First-principles data

## C<sub>4</sub>H<sub>4</sub>I<sub>2</sub>ZnN<sub>2</sub> in #74, at 1.5 GPa
r2SCAN+D3(BJ) results
calculated energy band gap: 1.61 eV

## C<sub>12</sub>H<sub>14</sub>MnN<sub>4</sub>O<sub>14</sub> in #2, at 1.5 GPa
PBEsol+DMFT results
calculated energy band gap: 0.92 eV

## Zr4Ru in R-3m
SCAN results
calculated energy band gap: 0.00 eV

## VSn4Te10 in P-3m1, -3% uniaxial strain along [11-20], other dimensions held
rVV10 results
calculated energy band gap: 0.00 eV